DFT results

An O atom (in a molecule with no bond to the surface; bonded to C and Si; accepting 2 H bonds from O) of intact adsorbed SiMe3(OMe) on Si(100)-(2×1), with one OH and one H on each dimer, and every OH on the same side of the row (coverage 0.85 per nm²) was studied in r2SCAN ΔSCF on r2SCAN+rVV10 geometries (remark: not checked against measurements; the surface is metastable, as it has a lower form), where its core-level O 1s binding-energy shift (relative to O bonded to C and Si in gaseous SiMe3(OMe)) equals 0.11 eV, its initial-state part of the O 1s shift (relative to O bonded to C and Si in gaseous SiMe3(OMe)) equals 1.57 eV and its final-state (screening) part of the O 1s shift (relative to O bonded to C and Si in gaseous SiMe3(OMe)) equals -1.46 eV.

Na_{In} in bixbyite indium oxide (S6 geometry, q = -2) was studied in HSE06 at r2SCAN's lattice, where its average Na–O bond length over 6 bonds to the defect Na equals 2.353 angstrom.

Within r²SCAN, an O atom (bonded to 3 In and 1 Ga at 1.82 to 2.52 Å) in amorphous mixed oxide of indium, gallium and zinc in the atomic proportions 3:2:1 (undefected host, quenched structure no. 4) (remark: such values missed their lab check; a learned potential made the glass) is found to have a ¹⁷O quadrupolar coupling constant C_Q of 3.58 MHz and an asymmetry η_Q of the quadrupole coupling tensor of 0.79.

The As_{Si}-Ga_{Si} associate in 4H-silicon carbide [P63mc] (4H polytype, charge 0, on the Si site with 4 C at 1.88 to 1.89 Å and the Si site with 4 C at 1.89 to 1.90 Å, atom: As with 4 C at 1.89 to 1.93 Å, part of the defect) was studied in HSE06 ΔSCF on r2SCAN geometries (remark: such values missed their lab check), where its As 3d core-level binding energy shift relative to substitutional As on the Si site in charge state +1 equals -0.51 eV.

Within RPBE, an N dangling bond (backed by three Ga) near the interface of Si3N4 on the polar faces of GaN (0.9 Å into the GaN from interface 2, the N face, (000-1), of GaN against Si3N4, total charge 0, reaction: N• + H2 → N-H + H) (remark: one path at one site in one model; an end point may not be fully relaxed; not checked against measurements) is found to have a ΔE_rxn (separated reactants → separated products) of -0.04 eV.

Si-Si bond oxidation in an aqueous medium with HO2⁻ as the oxidant (silicon represented by a Si(SiH3)(OH)2-SiH3 cluster) (explicit solvation by 2 extra waters, 1 molar etchant, oxidation in more than one elementary step) was studied in PBE0-D3(BJ)/SMD//B3LYP-D4 (remark: this method missed its lab check; the change with temperature is unreliable), where its base-10 logarithm of the per-bond Eyring rate in s⁻¹ at 80 °C and an etchant concentration of 1 mol L⁻¹ equals 8.3.

Interstitial Mo in rutile TiO2 [P42/mnm] was studied in r2SCAN with HSE06 band edges (remark: a lower state may be missing; a further charge may be stable), where its maximum stable charge state equals 6 e and its lowest charge state that is stable equals 0.00 e.

Pt_{Si} in zircon (ZrSiO4) (growth conditions chosen to minimise the dopant's formation energy, chemical potentials of 0 eV (Pt) and -7.11 eV (Si) referenced to the elements) was studied in r2SCAN with HSE06 band edges (remark: an unsure finite-size correction; not checked against measurements), where its defect formation energy of the -4 charge state for E_F at the valence band edge equals 20.79 eV.

the reaction Pt(PF3)2* → Pt(PF3)* + PF3* on Si-terminated PtSi(011) (axes b < a < c) precovered with 10.1 Si per nm² (in-plane cell area 1.58 nm²) was studied in rev-vdW-DF2 (remark: this method missed its lab check on clean surfaces' barriers), where its reaction barrier measured from the adsorbed reactant equals 0.49 eV and its reverse activation barrier from the separately adsorbed products equals 0.25 eV.

Within DD-r2SCAN, the S_{As}-H_{i} associate in zinc blende gallium arsenide [F-43m] (N↑ − N↓ equivalent to 0 μB at q = +2 and 1 μB at q = +1, higher-lying local minimum at q = +1) (remark: one charge is never the lowest (negative U); the pair isn't bound at some charges; from an extrapolated curve; such barriers missed their lab check, and real ones can be far lower) is found to have an E_b,n (classical, CC diagram, q = +2 before capture) of 0.03 eV.

a substrate-free film of 6 cation layers cut parallel to (0001) from a wurtzite-type AlN crystal (P63mc) (2×2 supercell, 2 OH⁻ adsorbed on the positive surface and as many H⁺ on the negative surface per 33 Å² cell) was studied in LDA on r2SCAN+rVV10 geometries (remark: not checked against measurements; unsure, as the film's gap is nearly or fully closed in r2SCAN+rVV10; includes the effect of the field from its faces' net charge; the bare film is only metastable), where its H2O adsorption energy per pair of charges placed on the faces, relative to the clean slab (negative if exothermic) equals -6.022 eV.

Within RPBE, titanium trialuminide (TiAl3) [I4/mmm] (tI8 D0₂₂, shear loading on (001) toward [110], all other stresses relaxed) (remark: the same calculation in r2SCAN missed its lab check; in r2SCAN an instability sets in before the peak) is found to have an ideal shear strength (ISS) taken as the first peak in true stress of 14.2 GPa.

the surface reaction Al(Me-amd)* ⟶ Al* + Me-amd* on a Cu(111) slab (Me-amd: N,N'-dimethylacetamidinate) was studied in harmonic transition-state theory on RPBE//rev-vdW-DF2 (remark: DFT didn't follow the whole path), where its lg(k_fwd/s⁻¹) at 200 °C equals -12.7, its lg(k_fwd/s⁻¹) at 300 °C equals -8.5, its lg(k_fwd/s⁻¹) at 400 °C equals -5.6 and its log10 of the backward rate constant in site⁻¹ s⁻¹ at 300 °C and unit coverages equals 11.2.

Within DD-PBE0 on HSE06 geometries, Na_{Al} in corundum (alumina) (charge -1, spin 1/2, about C1 symmetry, nucleus: Al with 6 O at 1.78 to 2.03 Å, 1.96 Å from the atom with the most spin) is found to have a net spin within the atom's Voronoi cell of -0.007 electrons.

Sc on Hf's site next to Si on Hf's site in HfZrO4 [Pc] (polar orthorhombic phase, Hf and Zr in alternate (001) planes, charge -1, atom: Si with 4 O at 1.65 to 1.69 Å, part of the defect) was studied in PBEsol ΔSCF on r2SCAN geometries (remark: such values missed their lab check; the frozen core may make Si's shifts 10 to 20% too large), where its Si 2p core-level binding energy shift relative to substitutional Si on the Hf site in charge state 0 equals -0.25 eV.

adsorbed (CH3)2NNH2 splitting into adsorbed N(CH3)2 and NH2 on Ir(111) predosed with 1.9 (Cp) per nm² (in-plane cell area 1.61 nm²) was studied in r2SCAN+rVV10//rev-vdW-DF2 (remark: the same calculation in rev-vdW-DF2 missed its lab check on clean surfaces' barriers; the layer has a lower arrangement that the search missed; any barrier to entering the layer is left out), where its E_a,app (from the gas-phase reactant) equals -1.36 eV.

Within rev-vdW-DF2, adsorbed SiCH3 on the Al/Cu-terminated (001) facet of the η2 phase of CuAl (lattice parameters a > c > b) (remark: this method missed its lab check) is found to have a reaction energy to form it from the gases CH4, SiH4 and H2 of -0.26 eV.

Within PBE0-D3(BJ)/SMD//B3LYP-D4, the aqueous cleavage of the Si-O bond of Si-OH at a corner of the cube Si8O12, whose other corners bear H (a cluster model of SiO2) by HF2⁻ (3 further explicit waters, etchant at 1 mol/L, associative path) (remark: this method missed its lab check) is found to have a reactant-complex free energy at 25 °C, referenced to the free reactants of 21.4 kJ mol⁻¹, a G(TS1) − G(separated reactants) for Si–F formation at 25 °C of 58.8 kJ mol⁻¹, a Gibbs energy change from the separated reactants to the first intermediate (adduct) at 25 °C of 41.5 kJ mol⁻¹, a G(TS2, 2 H transfers) − G(separated reactants) at 25 °C of 59.8 kJ mol⁻¹, a ΔG(IM2) relative to isolated reactants (adduct, T = 25 °C) of 50.4 kJ mol⁻¹ and a ΔG(TS3, Si–O cleavage) vs. separated reactants at 25 °C of 62.6 kJ mol⁻¹.

An In atom (neighbours O at 2.11, 2.13, 2.20, 2.24, 2.25 and 2.38 Å; nearest metal Ga at 3.04 Å; 3.68 Å from the defect) at interstitial H (charge 0; as a hydroxyl; nearest metals Ga at 2.4 Å, Zn at 2.6 Å, In at 2.7 Å, Ga at 3.2 Å and Zn at 3.2 Å) in low-density amorphous InGaZnO4 (4.75 g/cm³) was studied in HSE06 on r2SCAN geometries (remark: not checked against measurements; a learned potential made the glass; it may ionize in a larger cell; this method's Ga and In couplings were 30 to 70% too small in two measured radicals; the isotropic part lacks core polarization), where its A_iso(¹¹⁵In) equals 236 MHz, its principal value of A(¹¹⁵In) with the smallest magnitude equals 234 MHz, its ¹¹⁵In A-tensor principal value (middle by absolute value) equals 235 MHz and its ¹¹⁵In A-tensor principal value (largest by absolute value) equals 238 MHz.

Within r²SCAN, an O atom (bonded to 1 In and 2 Ga; 2.58 Å from the defect) at an O vacancy (charge +2; the missing O was bonded to 2 Ga; nearest metals Ga at 2.2 Å, Ga at 2.7 Å, Ga at 2.9 Å, In at 3.4 Å and In at 3.5 Å) in amorphous In-Ga oxide (In:Ga = 1:2) (remark: not checked against measurements; a learned potential made the glass; without the cell's charged background, about 0.2 eV higher per unit of positive charge; with the core hole its sign may differ) is found to have a ΔE_B(O 1s, initial state) with respect to the pristine-film O average of 0.33 eV and an initial-state O 1s core-level shift (CLS) from the same atom's binding energy in the pristine structure of 0.27 eV.

H transfer to the surface (SiH3N(CH3)2* → SiH2N(CH3)2* + H*) on the Si-terminated (112) slab of tetragonal MoSi2 with a preadsorbed Br layer of 6.5 atoms nm⁻² (in-plane cell area 1.24 nm²) was studied in rev-vdW-DF2 (remark: the layer has a lower arrangement that the search missed; the surface itself rearranges), where its silicon-hydrogen distance in the activated complex (bond being broken) equals 2.12 angstrom, its ν_imag of the transition state (magnitude, slab frozen) equals 257 cm-1, its Q_ads^TS (Bader, net) equals -0.20 e and its ZPE correction to E_a,fwd equals -0.09 eV.

A Zn atom (with a share of the trapped electrons; neighbours O at 1.93, 2.01 and 2.09 Å; nearest metal In at 2.62 Å; 4.12 Å from the defect) at interstitial H (charge -1; as a hydroxyl; nearest metals Ga at 2.4 Å, In at 2.5 Å, Ga at 2.5 Å, Zn at 2.6 Å and Zn at 2.6 Å) in amorphous mixed oxide of indium, gallium and zinc in the atomic proportions 5:1:6 was studied in r2SCAN ΔSCF (remark: not checked against measurements; a learned potential made the glass; it may ionize in a larger cell; metals trap two of the electrons, and in HSE06 such forms are almost never as stable as charge +1; includes a lasting rearrangement of the glass; without the cell's charged background, about 0.2 eV higher per unit of positive charge), where its XPS chemical shift ΔE_b of the Zn 2p level relative to its mean in the defect-free film equals -0.24 eV.

La on Hf's site next to N on O's site in monoclinic HfO2 [P21/c] (charge -1, spin 1/2, on the O site with 4 Hf at a mean 2.20 Å, about C1 symmetry, nucleus: Hf with 6 O at 2.04 to 2.29 Å and 1 N at 2.22 Å, 2.22 Å from the atom with the most spin) was studied in r2SCAN on HSE06 geometries (remark: this charge is never the stable one), where its net spin within the atom's Voronoi cell equals -0.004 electrons.

Within HISS, a Si dangling bond (backed by three Si, a centre of the Pb family) near the interface of SiO2 on Si0.75Ge0.25(110) strained to Si (0.7 Å into the Si0.75Ge0.25 from interface 2, total charge 0, reaction: Si• + H2 → Si-H + H) (remark: one path at one site in one model; the same calculation in HSE06 missed its lab check) is found to have a ΔE_rxn (separated reactants → separated products) of 1.10 eV.